Mg3P2 in P-3m1, (0001) surface, 13.0 Å film by LAK -> ionization potential 4.04 eV